Relaxed structures from a DFT study of interstitial C near the interface of nitrided SiO2 on the polar faces of 4H-SiC

They can include metastable forms and reference structures, such as a clean host or a free molecule. Learned potentials proposed many of the starting structures, and made any amorphous part.

A periodic cell (C84H3N13O62Si122), relaxed in r2SCAN:
284
Lattice="11.0972 0 0 -0.4268 11.089 0 -0.4669 -0.38 26.8402" pbc="T T T"
N 5.052 10.22 0.407
C 8.016 0.687 0.53
C 1.987 2.09 0.735
C 3.286 7.279 0.695
C 0.283 7.928 0.697
C 5.77 9.215 0.676
C 10.127 2.937 0.798
C 6.424 6.365 0.766
N 4.899 1.557 0.935
C 1.217 5.054 0.879
N 8.577 8.689 0.887
N 2.283 10.312 0.944
N 10.508 10.975 0.917
N 7.104 3.548 0.969
N 4.174 4.345 0.989
N 9.294 5.783 1.01
Si 7.38 9.936 1.188
Si 9.713 1.147 1.313
Si 6.638 1.861 1.33
Si 5.072 7.6 1.277
Si 2.015 8.574 1.326
Si 10.157 9.257 1.327
Si 3.887 10.99 1.296
Si 1.482 0.371 1.393
Si 3.692 2.697 1.394
Si 0.741 3.345 1.441
Si 8.778 4.107 1.433
Si 5.867 4.709 1.444
Si 2.923 5.537 1.45
Si 8.111 7.021 1.404
Si -0.132 6.241 1.475
C 7.149 10.003 3.137
C 9.674 1.138 3.219
C 6.694 1.842 3.227
C 5.008 7.756 3.187
C 1.996 8.507 3.223
C 10.153 9.24 3.233
C 4.118 10.75 3.18
C 1.553 0.404 3.277
C 3.68 2.623 3.286
C 0.73 3.344 3.308
C 8.824 4.079 3.301
C 5.855 4.813 3.307
C 2.874 5.575 3.313
C -0.114 6.289 3.326
C 7.997 7.04 3.276
Si 6.271 0.124 3.817
Si 6.718 8.283 3.837
Si 3.713 9.014 3.819
Si 8.847 10.485 3.841
Si 3.269 0.89 3.892
Si 0.282 1.62 3.908
Si 8.39 2.345 3.886
Si 5.413 3.079 3.902
Si 2.431 3.845 3.94
Si 10.537 4.565 3.931
Si 7.557 5.318 3.923
Si 4.582 6.049 3.913
Si 1.591 6.799 3.917
Si 9.701 7.537 3.913
Si 0.734 9.752 3.89
C 6.273 0.126 5.743
C 3.716 9.006 5.744
C 8.835 10.479 5.749
C 3.289 0.875 5.784
C 0.292 1.614 5.794
C 8.404 2.348 5.781
C 5.428 3.089 5.79
C 2.437 3.841 5.816
C 10.542 4.572 5.81
C 7.555 5.322 5.804
C 4.579 6.059 5.796
C 1.586 6.797 5.805
C 9.689 7.537 5.797
C 6.699 8.277 5.752
C 0.732 9.74 5.782
Si 1.579 0.375 6.402
Si 9.682 1.11 6.395
Si 6.7 1.849 6.403
Si 3.723 2.602 6.413
Si 0.727 3.34 6.421
Si 8.827 4.081 6.408
Si 5.851 4.819 6.421
Si 2.872 5.568 6.423
Si -0.129 6.306 6.416
Si 7.979 7.048 6.414
Si 4.997 7.786 6.403
Si 2.015 8.518 6.417
Si 10.119 9.259 6.41
Si 7.125 9.995 6.389
Si 4.144 10.726 6.395
C 1.584 0.369 8.282
C 9.686 1.104 8.275
C 6.703 1.857 8.298
C 3.73 2.604 8.292
C 0.732 3.34 8.299
C 8.825 4.087 8.281
C 5.846 4.82 8.31
C 2.877 5.565 8.3
C -0.133 6.31 8.292
C 7.98 7.045 8.308
C 4.993 7.779 8.3
C 2.01 8.514 8.318
C 10.119 9.262 8.304
C 7.125 9.994 8.29
C 4.14 10.727 8.299
Si -0.117 -0.104 8.935
Si 7.983 0.627 8.931
Si 4.996 1.365 8.935
Si 2.033 2.082 8.893
Si 10.09 2.838 8.872
Si 7.128 3.589 8.933
Si 4.143 4.327 8.95
Si 1.163 5.098 8.897
Si 9.266 5.805 8.933
Si 6.271 6.547 8.94
Si 8.411 8.773 8.935
Si 5.42 9.496 8.939
Si 3.29 7.282 8.956
Si 0.294 8.025 8.95
Si 2.432 10.238 8.951
C 10.085 2.837 10.721
C -0.109 -0.095 10.841
C 7.987 0.633 10.83
C 4.992 1.366 10.833
C 2.044 2.071 10.754
C 7.137 3.596 10.83
C 1.165 5.108 10.758
C 9.271 5.802 10.836
C 6.275 6.546 10.838
C 8.414 8.781 10.832
C 5.414 9.485 10.843
C 4.146 4.329 10.859
C 3.281 7.273 10.864
C 0.281 8.02 10.861
C 2.425 10.231 10.865
Si 0.731 3.336 11.159
Si 9.708 1.144 11.441
Si 6.699 1.872 11.444
Si 8.864 4.065 11.442
Si 7.989 7.05 11.44
Si 1.59 0.396 11.505
Si 3.705 2.601 11.466
Si 5.865 4.823 11.481
Si 2.846 5.543 11.495
Si -0.121 6.279 11.493
Si 4.987 7.753 11.495
Si 1.986 8.498 11.49
Si 10.119 9.282 11.479
Si 7.119 10 11.456
Si 4.141 10.727 11.464
C 0.734 3.33 12.884
C 9.726 1.172 13.34
C 6.684 1.885 13.314
C 7.999 7.06 13.306
C 7.111 10.01 13.345
C 3.69 2.612 13.377
C 8.901 4.052 13.364
C 5.905 4.833 13.398
C 2.826 5.505 13.434
C -0.128 6.255 13.449
C 4.97 7.724 13.419
C 1.969 8.487 13.377
C 10.114 9.314 13.39
C 4.138 10.714 13.356
C 1.593 0.418 13.499
Si 0.359 1.84 13.907
Si 8.406 2.36 13.933
Si 2.214 3.737 13.898
Si -0.374 4.385 13.91
Si 7.663 5.334 13.932
Si 3.686 8.985 13.934
Si 6.257 0.161 13.952
Si 3.336 0.889 14.014
Si 5.424 3.129 13.996
Si 9.677 7.586 13.964
Si 6.7 8.265 13.977
Si 8.806 10.554 13.951
Si 4.553 5.965 14.062
Si 1.568 6.735 14.089
Si 0.72 9.746 14.077
C 0.735 3.301 15.205
O 7.953 5.459 15.548
H 6.711 8.259 15.458
O 3.641 0.97 15.64
O 8.39 2.191 15.574
O 3.492 8.945 15.559
O 8.557 10.738 15.588
N 6.304 0.409 15.698
O 4.555 5.682 15.704
N 9.508 7.783 15.678
N 5.379 3.105 15.759
N 0.742 9.432 15.827
N 1.636 6.799 15.869
Si 7.926 0.753 16.202
Si 5.061 1.465 16.301
H 0.72 3.275 16.295
Si 2.139 8.44 16.301
Si 8.989 6.327 16.441
Si 5.018 4.498 16.741
O 10.36 5.45 16.71
Si -0.617 8.782 16.708
Si 0.615 6.26 17.186
O 6.132 5.174 17.719
O 0.035 7.689 17.733
O 7.921 0.864 17.782
O 3.926 3.933 17.844
O 8.228 6.78 17.764
O 2.603 8.417 17.828
O 9.769 9.699 17.838
O 4.912 1.517 17.919
Si 6.879 6.352 18.533
O 1.167 5.659 18.611
O 5.956 7.674 18.703
O 0.281 0.661 18.845
Si 4.003 2.588 18.762
O 2.518 1.992 18.969
Si 10.016 10.474 19.231
Si 7.625 0.381 19.286
O 6.03 10.338 19.334
Si 2.473 8.855 19.363
O 2.076 10.422 19.365
Si 1.729 0.741 19.576
O 9.006 -0.248 19.802
Si 5.537 8.836 19.755
O 7.44 5.813 19.943
Si 0.69 6.376 20.029
O 3.948 8.779 20.008
O 7.409 1.73 20.146
O 10.149 6.21 20.119
O 1.435 7.838 20.097
O 4.629 2.795 20.23
O -0.367 9.809 20.567
Si 8.81 5.518 20.755
O 8.922 3.889 20.865
O 1.439 0.857 21.18
O 6.229 8.446 21.156
Si 7.917 2.705 21.348
O 1.204 5.654 21.393
Si 5.125 2.596 21.753
Si 0.224 10.67 21.837
O 6.544 3.368 21.921
O 5.429 1.051 22.163
O 8.585 6.132 22.223
O 7.597 10.43 22.16
O 8.662 1.837 22.498
Si 6.617 9.204 22.513
O 10.535 0.044 22.773
O 3.978 3.095 22.761
O 1.269 9.902 22.812
Si 8.98 0.328 22.999
Si 1.309 5.777 22.997
O 5.325 9.796 23.276
O 2.387 6.897 23.447
O 1.83 4.36 23.546
Si 7.743 6.61 23.494
O 7.366 8.167 23.456
Si 5.287 0.225 23.551
O 6.395 5.723 23.654
O -0.077 6.142 23.736
O 3.73 0.199 23.905
Si 3.182 3.65 24.042
Si 2.035 10.344 24.181
O 8.637 0.009 24.566
O 6.156 0.875 24.775
O 4.203 4.673 24.77
Si 5.312 5.841 24.838
O 8.648 6.521 24.81
O 4.601 7.305 24.765
Si 2.996 7.501 24.809
O 2.547 9.029 24.951
O 1.51 0.132 25.14
O 2.643 2.535 25.085
Si 10.145 6.052 25.097
O -0.059 2.149 25.202
O 8.277 2.371 25.341
Si 7.618 0.865 25.508
O 10.008 4.467 25.455
Si 1.415 1.655 25.693
Si 9.739 2.913 25.818
O 2.514 6.666 26.128
O -0.274 7.146 26.123
O 6.173 5.782 26.198
H 0.801 4.681 26.63

A periodic cell (C84H3N13O62Si122, charge +1, net moment 1 μB), relaxed in r2SCAN:
284
Lattice="11.0972 0 0 -0.4268 11.089 0 -0.4669 -0.38 26.8402" pbc="T T T"
C 6.265 5.855 0.15
C 8.002 0.696 0.554
C 2.019 2.05 0.708
C 6.438 7.099 0.654
C 3.327 7.291 0.728
C 0.209 7.957 0.687
C 10.138 2.948 0.804
N 4.999 1.386 0.943
C 1.22 5.07 0.866
N 8.445 8.88 0.905
N 5.399 9.663 0.904
N 10.568 11.001 0.91
N 7.13 3.503 1.004
N 4.137 4.227 0.97
N 9.229 5.849 1
N 2.453 10.259 0.956
Si 9.74 1.149 1.325
Si 2.001 8.559 1.343
Si 10.1 9.34 1.32
Si 7.126 10.056 1.28
Si 1.584 0.337 1.382
Si 6.696 1.836 1.382
Si 3.719 2.552 1.379
Si 0.771 3.339 1.429
Si 8.792 4.125 1.449
Si 5.795 4.542 1.424
Si 8.159 7.209 1.418
Si 4.987 8.018 1.369
Si 4.122 10.802 1.398
Si 2.941 5.517 1.451
Si -0.151 6.259 1.469
C 9.689 1.145 3.222
C 5.86 4.85 3.248
C 4.989 7.813 3.237
C 1.994 8.507 3.238
C 10.143 9.258 3.226
C 7.136 10.045 3.2
C 1.584 0.391 3.266
C 6.71 1.849 3.264
C 3.708 2.594 3.271
C 0.751 3.344 3.295
C 8.837 4.098 3.302
C 2.886 5.569 3.303
C -0.117 6.297 3.316
C 7.986 7.085 3.268
C 4.135 10.75 3.278
Si 6.274 0.143 3.911
Si 3.285 0.88 3.924
Si 0.305 1.616 3.9
Si 8.41 2.358 3.904
Si 5.425 3.087 3.906
Si 2.454 3.835 3.929
Si 10.555 4.571 3.932
Si 7.566 5.344 3.904
Si 4.583 6.081 3.899
Si 1.594 6.797 3.92
Si 9.707 7.556 3.919
Si 6.706 8.323 3.884
Si 3.697 9.032 3.903
Si 0.731 9.753 3.897
Si 8.847 10.502 3.865
C 6.278 0.145 5.8
C 3.293 0.885 5.806
C 0.305 1.618 5.785
C 8.416 2.362 5.789
C 5.437 3.109 5.785
C 2.451 3.845 5.804
C 10.553 4.58 5.804
C 7.559 5.338 5.785
C 4.588 6.073 5.783
C 1.592 6.801 5.803
C 9.693 7.548 5.796
C 6.702 8.295 5.779
C 3.711 9.017 5.794
C 0.734 9.747 5.786
C 8.842 10.492 5.764
Si 1.584 0.382 6.416
Si 9.695 1.122 6.407
Si 6.712 1.871 6.426
Si 3.73 2.613 6.424
Si 0.739 3.345 6.42
Si 8.836 4.096 6.409
Si 5.858 4.838 6.424
Si 2.882 5.573 6.421
Si -0.123 6.313 6.421
Si 7.984 7.06 6.425
Si 5 7.794 6.426
Si 2.009 8.523 6.441
Si 10.123 9.27 6.424
Si 7.135 10.01 6.423
Si 4.143 10.741 6.436
C 1.588 0.376 8.289
C 9.694 1.115 8.28
C 6.711 1.874 8.309
C 3.739 2.615 8.295
C 0.741 3.348 8.294
C 8.831 4.101 8.278
C 5.855 4.833 8.308
C 2.885 5.574 8.295
C -0.128 6.319 8.292
C 7.987 7.053 8.312
C 4.999 7.786 8.312
C 2.01 8.52 8.33
C 10.124 9.27 8.312
C 7.133 10.004 8.309
C 4.144 10.737 8.322
Si -0.113 -0.095 8.946
Si 7.992 0.64 8.944
Si 5.003 1.377 8.949
Si 2.039 2.09 8.897
Si 10.098 2.849 8.875
Si 7.137 3.604 8.942
Si 1.17 5.106 8.898
Si 9.273 5.814 8.941
Si 8.418 8.781 8.949
Si 4.151 4.339 8.954
Si 6.279 6.556 8.951
Si 3.294 7.289 8.965
Si 0.296 8.031 8.963
Si 5.426 9.504 8.956
Si 2.433 10.246 8.966
C 10.091 2.846 10.722
C -0.105 -0.088 10.847
C 7.994 0.642 10.837
C 4.999 1.376 10.839
C 2.05 2.079 10.755
C 7.144 3.607 10.834
C 1.171 5.116 10.756
C 9.277 5.809 10.839
C 6.282 6.553 10.843
C 8.421 8.787 10.839
C 4.154 4.338 10.858
C 3.286 7.28 10.868
C 0.285 8.027 10.867
C 5.421 9.492 10.851
C 2.428 10.239 10.871
Si 0.737 3.344 11.163
Si 9.714 1.153 11.449
Si 6.706 1.882 11.45
Si 8.871 4.073 11.45
Si 7.996 7.056 11.448
Si 1.594 0.404 11.511
Si 3.71 2.611 11.469
Si 5.871 4.831 11.487
Si 2.852 5.549 11.497
Si -0.115 6.285 11.499
Si 4.993 7.76 11.502
Si 1.991 8.505 11.496
Si 10.124 9.289 11.489
Si 7.127 10.007 11.464
Si 4.147 10.735 11.468
C 0.739 3.337 12.886
C 9.732 1.179 13.347
C 6.692 1.891 13.316
C 8.005 7.065 13.311
C 7.12 10.015 13.348
C 3.695 2.619 13.374
C 8.907 4.058 13.369
C 5.91 4.838 13.399
C 2.832 5.511 13.43
C 4.976 7.73 13.422
C 1.975 8.495 13.377
C 10.119 9.32 13.397
C 4.145 10.72 13.353
C 1.596 0.424 13.496
C -0.122 6.261 13.45
Si 6.265 0.165 13.949
Si 0.365 1.847 13.911
Si 8.412 2.366 13.941
Si 2.22 3.744 13.899
Si -0.368 4.391 13.915
Si 7.667 5.338 13.936
Si 3.692 8.992 13.935
Si 3.338 0.894 14.003
Si 5.429 3.133 13.995
Si 9.683 7.591 13.97
Si 6.705 8.271 13.983
Si 8.812 10.561 13.96
Si 4.557 5.969 14.063
Si 1.576 6.742 14.083
Si 0.725 9.752 14.081
C 0.744 3.308 15.208
H 6.716 8.265 15.464
O 3.638 0.968 15.625
O 8.392 2.195 15.581
O 7.95 5.462 15.552
O 3.499 8.956 15.558
O 8.563 10.744 15.596
N 6.31 0.406 15.691
O 4.552 5.678 15.702
N 9.509 7.786 15.682
N 5.383 3.1 15.755
N 0.747 9.437 15.83
N 1.646 6.806 15.858
Si 7.927 0.756 16.209
Si 5.06 1.455 16.282
H 0.731 3.282 16.297
Si 2.148 8.446 16.299
Si 8.988 6.33 16.443
Si 5.011 4.49 16.735
O 10.362 5.453 16.7
Si -0.611 8.782 16.71
Si 0.626 6.258 17.163
O 6.112 5.172 17.724
O 0.047 7.684 17.726
O 7.912 0.867 17.791
O 3.911 3.911 17.823
O 8.217 6.775 17.765
O 2.62 8.421 17.824
O 9.774 9.69 17.846
O 4.888 1.478 17.891
Si 6.864 6.352 18.528
O 1.198 5.656 18.58
Si 3.988 2.557 18.723
O 5.947 7.677 18.711
O 0.263 0.658 18.874
O 2.502 1.988 18.985
Si 10.005 10.462 19.242
Si 7.617 0.375 19.292
O 6.015 10.34 19.345
Si 2.472 8.855 19.356
O 2.066 10.419 19.364
Si 1.717 0.734 19.589
O 8.989 -0.271 19.807
Si 5.528 8.837 19.762
O 7.421 5.815 19.945
O 10.143 6.164 20.012
Si 0.68 6.38 19.976
O 3.939 8.776 20.026
O 1.424 7.84 20.077
O 7.41 1.716 20.171
O 4.686 2.732 20.159
O -0.385 9.791 20.582
Si 8.817 5.518 20.705
O 8.863 3.897 20.909
O 1.44 0.83 21.201
O 6.227 8.45 21.169
Si 7.879 2.694 21.382
O 1.148 5.684 21.369
Si 5.086 2.471 21.688
Si 0.214 10.646 21.847
O 6.469 3.285 21.971
O 5.433 0.943 22.134
O 8.705 6.219 22.154
O 7.583 10.454 22.179
O 8.656 1.848 22.534
Si 6.634 9.206 22.518
O 3.792 2.855 22.575
O 10.533 0.035 22.793
O 1.255 9.857 22.821
Si 8.981 0.335 23.018
Si 1.241 5.734 22.968
O 6.42 5.745 23.346
O 5.346 9.741 23.335
O 1.661 4.24 23.408
Si 7.792 6.628 23.389
O 7.433 8.183 23.447
O 2.375 6.775 23.481
Si 5.288 0.173 23.552
Si 3.025 3.508 23.817
O -0.11 6.14 23.752
O 3.731 0.158 23.908
Si 2.049 10.284 24.173
O 4.087 4.623 24.321
Si 5.258 5.686 24.424
O 8.635 0.014 24.59
O 4.655 7.16 24.687
O 6.139 0.858 24.777
O 8.567 6.4 24.781
Si 3.042 7.428 24.789
O 2.623 8.965 24.906
O 2.589 2.492 24.998
Si 10.097 6.025 25.096
O 1.522 0.055 25.158
O -0.083 2.083 25.214
O 8.255 2.372 25.368
Si 7.598 0.863 25.513
O 10.019 4.441 25.474
Si 1.405 1.592 25.667
Si 9.735 2.886 25.821
O 6.012 5.064 25.798
O -0.341 7.149 26.116
O 2.612 6.653 26.158
H 0.805 4.692 26.617

A periodic cell (C84H3N13O62Si122, charge +1, net moment 1 μB), relaxed in r2SCAN:
284
Lattice="11.0972 0 0 -0.4268 11.089 0 -0.4669 -0.38 26.8402" pbc="T T T"
C 6.928 6.532 0.048
C 7.955 0.718 0.54
C 1.996 2.046 0.712
C 3.214 7.293 0.725
C 0.18 7.954 0.688
C 10.11 2.94 0.782
C 5.849 6.481 0.849
N 4.97 1.373 0.931
C 1.203 5.047 0.863
N 8.393 8.859 0.871
N 5.37 9.562 0.902
N 2.42 10.253 0.95
N 10.532 10.993 0.895
N 7.044 3.636 0.969
N 4.102 4.235 0.981
N 9.315 5.802 0.999
Si 9.705 1.146 1.308
Si 8.229 7.146 1.319
Si 10.057 9.334 1.301
Si 7.079 10.036 1.269
Si 1.552 0.333 1.374
Si 6.648 1.905 1.352
Si 3.697 2.55 1.382
Si 0.74 3.325 1.426
Si 8.769 4.13 1.432
Si 2.897 5.508 1.45
Si 4.875 7.935 1.431
Si 1.943 8.569 1.35
Si 4.1 10.769 1.385
Si 5.709 4.682 1.471
Si -0.124 6.244 1.475
C 9.657 1.142 3.209
C 6.681 1.865 3.24
C 7.939 7.063 3.187
C 1.962 8.507 3.244
C 10.104 9.251 3.208
C 7.103 10.039 3.184
C 1.55 0.384 3.259
C 3.679 2.589 3.272
C 0.719 3.337 3.29
C 8.805 4.093 3.288
C 5.809 4.833 3.306
C 2.85 5.568 3.308
C -0.135 6.293 3.319
C 4.931 7.807 3.283
C 4.108 10.744 3.267
Si 6.247 0.149 3.889
Si 3.254 0.875 3.915
Si 0.273 1.611 3.893
Si 8.38 2.358 3.892
Si 5.392 3.083 3.916
Si 2.422 3.83 3.928
Si 10.525 4.566 3.925
Si 7.528 5.334 3.894
Si 4.54 6.071 3.937
Si 1.566 6.797 3.929
Si 9.667 7.545 3.889
Si 6.674 8.31 3.856
Si 3.66 9.036 3.92
Si 0.694 9.748 3.891
Si 8.814 10.498 3.851
C 6.253 0.144 5.784
C 3.265 0.88 5.8
C 0.277 1.614 5.779
C 8.389 2.358 5.779
C 5.409 3.099 5.794
C 2.423 3.84 5.803
C 10.526 4.575 5.798
C 7.533 5.336 5.778
C 4.554 6.068 5.807
C 1.566 6.799 5.809
C 9.658 7.542 5.774
C 6.678 8.286 5.76
C 3.68 9.019 5.804
C 0.702 9.743 5.781
C 8.813 10.488 5.751
Si 1.557 0.378 6.411
Si 9.668 1.118 6.399
Si 6.687 1.865 6.424
Si 3.703 2.607 6.424
Si 0.712 3.341 6.416
Si 8.81 4.093 6.403
Si 5.832 4.831 6.426
Si 2.851 5.568 6.431
Si -0.153 6.31 6.412
Si 7.956 7.055 6.417
Si 4.974 7.793 6.427
Si 1.98 8.522 6.444
Si 10.092 9.264 6.412
Si 7.109 10.004 6.409
Si 4.118 10.742 6.434
C 1.566 0.372 8.284
C 9.671 1.111 8.273
C 6.69 1.869 8.307
C 3.716 2.611 8.296
C 0.718 3.344 8.29
C 8.809 4.097 8.274
C 5.834 4.828 8.309
C 2.86 5.569 8.301
C -0.153 6.317 8.285
C 7.964 7.05 8.306
C 4.978 7.785 8.312
C 1.986 8.519 8.331
C 10.1 9.265 8.303
C 7.11 10 8.299
C 4.124 10.737 8.32
Si -0.135 -0.1 8.939
Si 7.97 0.635 8.939
Si 4.982 1.376 8.949
Si 2.017 2.087 8.896
Si 10.076 2.845 8.87
Si 7.116 3.599 8.941
Si 1.145 5.103 8.897
Si 9.251 5.811 8.936
Si 6.258 6.553 8.95
Si 8.395 8.777 8.943
Si 4.13 4.335 8.956
Si 3.273 7.287 8.965
Si 0.273 8.028 8.959
Si 5.405 9.503 8.954
Si 2.413 10.244 8.965
C 10.075 2.842 10.717
C -0.121 -0.091 10.841
C 7.977 0.639 10.833
C 4.982 1.375 10.839
C 2.033 2.076 10.753
C 7.128 3.604 10.832
C 1.153 5.114 10.755
C 9.261 5.807 10.836
C 6.266 6.551 10.842
C 8.404 8.785 10.835
C 4.138 4.336 10.86
C 3.27 7.278 10.867
C 0.268 8.024 10.864
C 5.404 9.491 10.85
C 2.413 10.238 10.87
Si 0.721 3.342 11.16
Si 9.698 1.15 11.444
Si 6.691 1.879 11.45
Si 8.856 4.07 11.445
Si 7.981 7.054 11.447
Si 1.579 0.402 11.51
Si 3.694 2.608 11.471
Si 5.857 4.829 11.488
Si 2.836 5.547 11.497
Si -0.131 6.283 11.497
Si 4.978 7.758 11.501
Si 1.975 8.504 11.493
Si 10.108 9.287 11.484
Si 7.111 10.005 11.463
Si 4.132 10.735 11.469
C 0.728 3.335 12.883
C 9.72 1.176 13.341
C 6.68 1.889 13.317
C 7.996 7.064 13.311
C 7.107 10.014 13.349
C 3.683 2.618 13.378
C 8.897 4.055 13.362
C 5.902 4.838 13.402
C 2.822 5.509 13.431
C -0.13 6.26 13.449
C 4.966 7.728 13.42
C 1.966 8.495 13.374
C 10.109 9.319 13.392
C 4.135 10.721 13.355
C 1.587 0.424 13.497
Si 0.353 1.845 13.908
Si 8.402 2.364 13.935
Si 2.208 3.742 13.899
Si -0.378 4.389 13.911
Si 7.664 5.336 13.936
Si 3.684 8.993 13.93
Si 6.254 0.165 13.955
Si 3.329 0.894 14.012
Si 5.419 3.132 13.998
Si 9.677 7.591 13.966
Si 6.696 8.269 13.982
Si 8.802 10.559 13.955
Si 4.548 5.968 14.065
Si 1.57 6.744 14.084
Si 0.717 9.752 14.077
C 0.731 3.305 15.205
O 7.977 5.453 15.548
H 6.709 8.261 15.463
O 3.636 0.97 15.636
O 8.387 2.196 15.576
O 3.5 8.963 15.553
O 8.557 10.741 15.592
N 6.305 0.41 15.701
O 4.549 5.681 15.706
N 9.524 7.78 15.68
N 5.375 3.103 15.758
N 0.747 9.441 15.825
N 1.657 6.815 15.858
Si 7.927 0.757 16.206
Si 5.056 1.461 16.297
H 0.715 3.279 16.293
Si 2.15 8.458 16.297
Si 9.018 6.318 16.438
Si 5.015 4.495 16.738
O 10.394 5.449 16.711
Si -0.6 8.777 16.71
Si 0.652 6.262 17.172
O 6.137 5.171 17.711
O 0.065 7.686 17.73
O 7.939 0.87 17.788
O 3.927 3.926 17.844
O 8.255 6.768 17.76
O 2.62 8.457 17.822
O 9.788 9.691 17.843
O 4.9 1.499 17.912
Si 6.904 6.336 18.519
O 1.26 5.663 18.576
O 5.998 7.667 18.703
Si 4.019 2.585 18.761
O 0.323 0.638 18.871
O 2.542 2.002 19.052
Si 10.047 10.455 19.238
Si 7.663 0.382 19.292
O 6.065 10.341 19.339
Si 2.515 8.861 19.364
O 2.127 10.428 19.422
Si 1.756 0.734 19.626
Si 5.578 8.834 19.743
O 9.039 -0.254 19.811
O 7.485 5.774 19.917
O 10.233 6.147 20.021
Si 0.766 6.361 19.995
O 3.991 8.765 20.002
O 1.484 7.832 20.092
O 7.469 1.73 20.164
O 4.72 2.802 20.195
O -0.349 9.769 20.575
Si 8.887 5.515 20.683
O 8.966 3.898 20.903
O 1.435 0.821 21.23
O 6.272 8.449 21.151
Si 7.976 2.699 21.369
O 1.268 5.661 21.383
Si 5.181 2.538 21.709
Si 0.233 10.611 21.856
O 6.585 3.314 21.966
O 5.473 0.986 22.104
O 8.748 6.263 22.102
O 7.57 10.496 22.162
O 8.752 1.848 22.518
Si 6.64 9.231 22.495
O 3.988 2.985 22.698
O 10.543 -0.043 22.811
O 1.283 9.831 22.828
Si 9.005 0.327 23.015
Si 1.409 5.771 22.981
O 6.461 5.801 23.324
Si 7.849 6.681 23.341
O 5.335 9.76 23.289
O 7.45 8.227 23.43
Si 5.298 0.201 23.508
O 1.92 4.347 23.525
O 2.522 6.857 23.454
O 3.736 0.205 23.838
O 0.044 6.137 23.756
Si 3.236 3.563 23.985
Si 2.087 10.305 24.16
Si 5.434 5.733 24.546
O 8.635 0.018 24.584
O 6.141 0.872 24.747
O 4.368 4.548 24.657
O 8.718 6.524 24.677
O 4.729 7.169 24.795
Si 3.121 7.475 24.814
O 2.718 9.021 24.914
O 1.557 0.081 25.139
O 2.668 2.5 25.067
Si 10.189 6.043 25.055
O -0.047 2.123 25.202
O 8.262 2.382 25.34
O 10.013 4.461 25.429
Si 7.593 0.875 25.494
Si 1.434 1.613 25.669
Si 9.743 2.904 25.796
O 6.613 5.557 25.763
O 2.579 6.698 26.143
O -0.295 7.147 26.122
H 0.791 4.678 26.614
